Calculated properties

As substituting for Si at the Σ5 (001) twist grain boundary in diamond-cubic Si, substituting for Si 0.7 Å from the boundary plane, charge 0, one solute atom per 1.48 nm²; r2SCAN meta-GGA (remark: not checked against measurements; a carrier is delocalized, so it depends on the cell's size); E$_{seg}$ vs. substitutional solute in bulk Si (E$_{seg}$ < 0: segregation favored): -0.19 eV